Simulation summary

With DFT (PBEsol), we obtain for YRbSeTe (R3m) (remark: without LO-TO splitting) a highest optical phonon frequency at Γ of 193 1/cm.
With DFT (r2SCAN), we obtain for Al2GaSb3 (Cmc21) (remark: without LO-TO splitting) a highest optical phonon frequency at Γ of 324 1/cm.